DFT results

r2SCAN+rVV10//rev-vdW-DF2 predicts that RhF$_3$ on MnP-type RhSi(011), Si-terminated, in the b < a < c axis setting (remark: the same calculation in rev-vdW-DF2 missed its lab check) has an adsorption energy (negative if bound) of -5.48 eV and a formation energy (against Rh(s), HF(g) and H2(g)) of -0.76 eV.
HSE06 predicts that an O vacancy with added N near the interface of amorphous Al2O3 on amorphous InGaZn4O7 (5.2 Å into the amorphous Al2O3 from interface 1) (remark: one site in one model; shallow levels aren't counted) has a stable charge with the Fermi level at the VBM of amorphous InGaZn4O7 of 1 e and a stable charge with the Fermi level at the CBM of amorphous InGaZn4O7 of -1 e.